Calculated properties

Formula; Symmetry; measured; Functional; Remark; Magnetization M [Bohr magnetons per atom]
ScMgPt2; Fm-3m; -; DFT (r2SCAN); -; 0.0
BiCrO3; C2; BiCrO3 (C2/c): saturation moment per atom = 0.01 μB (in a saturating field, approximate weak net moment of antiferromagnet, below 120 K); PBE+U; -; 0.5
Li13Pd3; P4/nmm; -; DFT (r2SCAN); -; 0.0
Eu2NBr2; P-3m1; -; DFT (PBE); -; 2.6
BiF5; P4/nbm; -; r²SCAN+rVV10; -; 0.0
Np2SbO2; I4/mmm; -; DFT (PBE); -; 1.4
MnPtSe3; C2/m; -; r²SCAN+rVV10; -; 0.0
Ta2ReB6; P-6m2; -; DFT (PBE); -; 0.0
NaMn(OH)4; P-1; -; r²SCAN+U+rVV10; the magnetic order is undecided; 0.4
bismuth nickelate; R3; -; DFT (r2SCAN); -; 0.0
cobalt phosphosulfide; Pmn21; -; r²SCAN+rVV10; -; 0.0
ZrFe4P2; P42/mnm; -; DFT (r2SCAN); -; 1.3
TaV2B2; P4/mbm; -; DFT (r2SCAN); -; 0.0
SbNH3Cl5; P1; -; optB86b-vdW; -; 0.0
LiMg2PtIn2; F222; -; DFT (PBE); -; 0.0
trigonal potassium hexahydridosilicate; -; -; DFT (PBE); -; 0.0
LiLuPtGe; F-43m; -; DFT (PBE); -; 0.0
RbAlF4; P6222; -; DFT (PBE); -; 0.0
beryllium arsenide; Ia-3; -; DFT (r2SCAN); -; 0.0
Ba2S3; I41md; -; r²SCAN+rVV10; -; 0.0
Sr2CaIrO6; P21/c; -; DFT (r2SCAN); -; 0.0
Hf2ZrN2; R-3m; -; DFT (r2SCAN); -; 0.0
Sr2LuSbO6; R-3; -; DFT (r2SCAN); -; 0.0
RbCoH3; Pm-3m; -; DFT (r2SCAN); -; 0.2
TlCrBr3; C2/c; -; DFT (r2SCAN); -; 0.0
GdZrTeI5; P1; -; DFT (r2SCAN); -; 0.9
TlSnF3; Cm; -; DFT (PBEsol); -; 0.0
Ta4BeB7; P-6m2; -; DFT (r2SCAN); -; 0.0
RbAlGe2O6; P1; -; r²SCAN+rVV10; -; 0.0
nickel(II) sulfide; P42/m; -; DFT (PBE); -; 0.0
ThMnOsGe2; I-4m2; -; DFT (r2SCAN); -; 0.0
Mn2Tc3O8; R3m; -; r²SCAN+U; -; 0.0